DFT results

Formula; Space group; System; Functional; Unit-cell parameter a [Å]; avg. dopant–NN distance (12 neighbors) [Å]; Relative change in mean atomic volume [%]
ZrZn3; Pm-3m; tantalum at the zirconium position (Ta(Zr)), on 1 of 8 sublattice sites; r2SCAN; 4.015; 2.791; -1.458